C$_6$H$_6$N$_2$O$_2$Te in P-1, no. 2, at a pressure of 1 GPa
functional: PET-OMat-S+D3(BJ) (machine-learned potential)
remark: without LO-TO splitting
maximum zone-center phonon frequency (no LO-TO splitting): 3323 cm⁻¹